[rev-vdW-DF2] reaction Ni(iPr-dad)2* + O* → Ni(CH3CH(CH3)NCHCHNC(CH3)CH3)(iPr-dad)* + OH* on Ni(111), iPr-dad: 1,4-diisopropyl-1,4-diazabutadiene (remark: this method puts whole depositions too far uphill): surface reaction energy ΔE, each adsorbate in its own cell = -1.17 eV
[r2SCAN-D4//ωB97X-D3(BJ)] the gas-phase oxidative addition Ru(CH2CHCHCH2)(CO)2 + NH3 → RuH(CH2CHCHCH2)(NH2)(CO)2 (remark: the same calculation in ωB97M-V missed its lab check on transition metals' reaction enthalpies; a species has a lower, rearranged form): ΔH_rxn at 298 K = 24.5 kJ mol⁻¹
[HSE06] diamond cubic Si [Fd-3m], interstitial Ta, charge +2, spin 3/2, about Td symmetry, nucleus: Si with 4 Si at 2.35 to 2.36 Å, 9.73 Å from the atom with the most spin, mean of 12 alike (remark: sensitive to the k-mesh; the isotropic part lacks core polarization): ²⁹Si HFC Axx (principal value of smallest magnitude) = -0.80 MHz, ²⁹Si A-tensor principal component of second-largest magnitude = -0.80 MHz, ²⁹Si principal hyperfine coupling constant of largest magnitude = -1.10 MHz
[HSE06 on r2SCAN geometries] a-InZnO (In:Zn = 1:5), O atom (bonded to 4 Zn at 1.92 to 2.03 Å), defect-free, melt-quenched sample 2 (remark: such values missed their lab check; a learned potential made the glass): C_Q(¹⁷O) = -2.28 MHz
[r2SCAN] O vacancy with extra SH, near the a-Al2O3/a-InGaZnO4 interface, a-Al2O3 side of interface 1, d = 0.6 Å (remark: one site in one model; a lower structure may be missing; the passivant doesn't stay bonded at the defect; not checked against measurements): passivation reaction energy (negative if exothermic) exchanging atoms with orthorhombic S8 and H2 molecules (Fermi level at mid-gap of amorphous InGaZnO4) = 1.10 eV, reaction energy of passivation by H2S with release of 1/2 H2, Fermi level at midgap of amorphous InGaZnO4 (negative = exothermic) = 1.38 eV
[r2SCAN+rVV10] zinc blende ZnO with Mg on 75% of the cation sites, stress-free, one quasi-random Mg36Zn12O48 cell (remark: not checked against measurements): total energy difference with respect to the wurtzite phase = 52.6 meV per formula unit
[optB88-vdW//PBE0-D3(BJ)] gas-phase reaction Al(dmap)I2 → Al(CH3N(CH2)CH2CH(CH3)O)I + HI, dmap: 1-dimethylamino-2-propoxide (remark: the same calculation in ωB97M-V missed its lab check on main-group barriers; the saddle lies below the separated products; a bond opens before this saddle, over an unknown barrier): transition-state enthalpy relative to reactants at 298 K, one step = 245.6 kJ mol⁻¹
[DD-PBE0 on r2SCAN geometries] amorphous Y2Si2O7 with one added Ru atom, q = +4, EF = Eg/2 above the VBM, average of the lowest-energy sites of all cells (remark: not checked against measurements; a learned potential made the glass): E_sol vs. isolated Ru atom = -0.82 eV
[r2SCAN+rVV10] bilayer of H-WSTe (S-W-Te from the bottom) on WSe2 with its upper layer shifted 7/12 of the cell's long diagonal from AbA AcA stacking, sites lettered from the bottom, anions in capitals, strained to a common lattice, AbA BaB is at 1/3 (remark: not checked against measurements): ΔE_tot w.r.t. AbA BaB stacking = 18.61 meV per unit cell, interlayer spacing d (between the facing atomic planes) = 3.250 Å, potential step ΔV (upper minus lower vacuum) = 1393.1 mV
[r2SCAN on PBEsol geometries] TaC [Fm-3m], randomly placed Al atoms on Ta sites, 5.8 per 100 lattice sites, or 12% of the Ta sites: N(EF) = 0.26 states/(eV atom)
[transition-state theory on optB88-vdW//r2SCAN+rVV10 (no better than guessing on published processes)] chlorine-terminated silicon (100) (2×1, one chlorine per dimer atom) compared to amorphous SiO2 with 4.1 OH groups per square nanometer, initial uptake of Mo(CO)6 with no inhibitor, precursor supplied at 10 Pa (remark: r2SCAN+rVV10 missed its lab check on sticking probabilities; first steps on ideal surfaces, not a film's selectivity; one patch of a glass that a learned potential made; the slab has a lower form; this approach missed its lab check on selectivity): common logarithm of the Cl-terminated Si to SiO2 uptake-rate ratio at T = 150 °C = -9.3, common logarithm of the Cl-terminated Si to SiO2 uptake-rate ratio at T = 250 °C = -7.2, common logarithm of the Cl-terminated Si to SiO2 uptake-rate ratio at T = 350 °C = -5.8
[r2SCAN+rVV10] bare (110) surface of rutile SnO2, reaction Sn* + Hacac(g) → Sn(acac)* + H* (on O) at a top Sn atom (originally bonded to 5 O), 1.29 nm² slab cell (remark: not checked against measurements; sensitive to the slab's thickness): ligand-uptake reaction energy = -3.22 eV
[PBEsol with a finer k-mesh on r2SCAN+rVV10 geometries] short-circuited MIM structure (insulator: wurtzite AlN(0001), electrodes: CoAl(110)), 8 cation layers thick, CsCl-type CoAl strained to match the film, abrupt interfaces, single domain (remark: the same calculation in r2SCAN+rVV10 missed its lab check; includes any change in the interface's bonding): electron barrier change ΔΦn upon polarization switching (away from the electrode minus toward it) = -0.49 eV
[r2SCAN with semicore states] a-InGaZnO4 at a low density of 4.75 g/cm³, Zn atom (bonded to 4 O at 1.92 to 2.04 Å), defect-free, melt-quenched sample 1 (remark: such values missed their lab check; a learned potential made the glass): C_Q (e²qQ/h) of ⁶⁷Zn = 23.5 MHz
[rev-vdW-DF2 on r2SCAN+rVV10 geometries] one tin atom on an unsupported, defect-free monolayer of 1T-HfS2 (remark: not checked against measurements; assumes that the spin changes freely): penetration barrier through the sheet from the landing site = 4.20 eV
[rev-vdW-DF2] solid-state Re(C5H5)(CO)3, molecular crystal, space group P21/c, Z = 4 in the primitive cell, hypothetical structure based on the Mn analogue (remark: this method missed its lab check on differences between like compounds; melting and decomposition are ignored; this method overstates metal-organics' vapor pressures, on average over tenfold; a very soft mode may overstate the entropy and pressure; this functional's sublimation energies depend on the pseudopotentials): log10 VP (Pa, 25 °C) = 0.4, log10 VP (Pa, 75 °C) = 2.5, log10 VP (Pa, 125 °C) = 4.1, sublimation temperature at 1 Torr vapor pressure = 337 K